First-principles data

Within r2SCAN, the (010) face of Hf2Sn4Ta2O13 (hafnium tin tantalum oxide) in C2221 (remark: perhaps lowered by a distortion) is found to have a surface energy of 0.88 J/m^2. Within r2SCAN+rVV10, the (010) face of YWB4 (yttrium tungsten boride) in Cmmm is found to have a surface energy of 2.75 J/m^2.